BaSrTe2O6 [Pm]
functional: HSE06
remark: doubtful: it includes the strain energy of another functional's geometry
mixing energy relative to BaTeO3 and SrTeO3 in the P21/m structure: 7.402 meV/atom